Computed values

Calculations on In on C's site in 3C-SiC (F-43m) (charge +2, 3 unpaired electrons, no free-carrier scattering, 1e20 defects/cm³) with HSE06 (partly with r²SCAN force constants) + T-matrix and Boltzmann transport (remark: the same calculation in r2SCAN missed its lab check on dopants that give free carriers; the defect's scattering is probably a little low; leaves out scattering by the defect's spin or reorientation; may not be converged in the phonon mesh; from a small supercell, whose images affect the defect strongly) yield a κL (300 K, boundary MFP 20 nm) of 28.7 W/(m K), a κL (300 K, boundary MFP 100 nm) of 61.6 W/(m K) and a κL (300 K, boundary MFP 1000 nm) of 101 W/(m K).